DFT results

crystal & symmetry & measured & method & result \\
\hline
LiOsO2F2 & I41md & - & r2SCANh & net magnetic moment 0.00 μB/atom \\
tetragonal ordered Cs$_{0.5}$Li$_{0.5}$HgBr$_3$ & I4/mcm, no. 140 & - & r2SCAN+rVV10 & density 4.52 g/cm³; energy above competing phases 61 meV/atom; cohesive energy 2.32 eV/atom \\
hexagonal CdTe & P6$_4$22, no. 181 & CdTe (F-43m): shear modulus = 14.2 GPa; CdTe (zincblende, F-43m): Young's modulus = 37 GPa & r2SCAN+rVV10 & shear modulus 18 GPa; Young's modulus 49 GPa \\
Bi8O9Se3 & Imm2 & - & PBEsol & net magnetic moment 0.00 μB/atom \\